First-principles data

PBEsol run on α-GaN, +4.5% shear deformation between [1-100] and [0001] finished: E(ε) − E(0) = 6.610 meV atom⁻¹, shear component of the stress tensor = 4.138 GPa